Computed values

| compound | symmetry | method | result |
|---|---|---|---|
| triclinic Li₆Ca₃MgP₂N₈ | P1, no. 1 | r²SCAN | enthalpy of formation -1.02 eV atom⁻¹ |
| SrGd2HfO6 | Cmc21 | HSE | theoretical band-gap energy 4.78 eV |
| monoclinic Sc₆GeTe₅ | C2/m, no. 12 | r²SCAN+rVV10 | theoretical density 5.52 g/cc; ΔE vs. competing phases 11 meV/atom; cohesion energy 4.80 eV atom⁻¹; electronic density of states at the Fermi level N(EF) 0.61 per eV per atom |
| Mg2Sc7InTiTe14Se2 | R3m | HSE | theoretical band-gap energy 0.60 eV |